PbAl2S4 in I422 by DFT (r2SCAN) → shear modulus of elasticity 24 GPa, Young's modulus 60 GPa